Computed values

Calculations on the Zn-Al compound Zn3Al (C2/m, No. 12) with optB88-vdW yield a frequency of the lowest Γ-point optical mode (negative values denote imaginary frequencies) of 88.52 cm-1. Calculations on rhombohedral BiFeO3 (ε_biax = -2% in the (10-10) plane) with PET-OMat-S (machine-learned potential) yield a frequency of the lowest Γ-point optical mode (negative values denote imaginary frequencies) of 85.31 cm-1. Calculations on chalcopyrite CuAlTe2 (ε_biax = -3% in the (100) plane) with DFT-HSE06 yield a frequency of the lowest Γ-point optical mode (negative values denote imaginary frequencies) of 54.38 cm-1. With DFT-PBEsol, we obtain for Ti2Ta4N3 (titanium tantalum nitride) (Cm, No. 8) a frequency of the lowest Γ-point optical mode (negative values denote imaginary frequencies) of 126.2 cm-1, an electron-phonon coupling constant λ of 0.268 and a 300 K electron mean free path of 7.999 nm. Calculations on ordered Hf0.25Zr0.5Ti0.25O2 (I-42m, No. 121) (ε_biax = +2% in the (001) plane) with DFT-r2SCAN yield a frequency of the lowest Γ-point optical mode (negative values denote imaginary frequencies) of 89.82 cm-1. Calculations on La3AlO (lanthanum aluminum oxide) (Pm-3m, No. 221) with DFT-HSE06 yield a frequency of the lowest Γ-point optical mode (negative values denote imaginary frequencies) of 97.44 cm-1. With DFT-r2SCAN, we obtain for SrZnOTe (P6_3mc, No. 186) (+1.5% biaxial strain in (10-10), no Poisson relaxation) a frequency of the lowest Γ-point optical mode (negative values denote imaginary frequencies) of 36.83 cm-1, a relative permittivity εr (electronic contribution, averaged over directions) of 5.412 and a directionally averaged long-wavelength refractive index of 2.326. Calculations on Zn2GaPN4 (I-4) (+1% biaxial strain in the (001) plane) with DFT-HSE06 yield a frequency of the lowest Γ-point optical mode (negative values denote imaginary frequencies) of 177.3 cm-1.